HI on clean Rh(111), intact molecule, surface coverage 1.01 nm^-2 by RPBE (remark: at best metastable, as a reacted form is lower in r2SCAN+rVV10) => shortest bond from adsorbate I to surface Rh 2.71 Å
AlClI3 adsorbed on Al/Rh-terminated RhAl(110) by rev-vdW-DF2 (remark: some starts fell apart, so it may be short-lived) => shortest bond from adsorbate I to surface Rh 2.78 Å, shortest bond from adsorbate I to surface Al 3.15 Å, Al-Cl bond length within the adsorbate 2.11 Å, longest Al-I bond length within the adsorbate 2.69 Å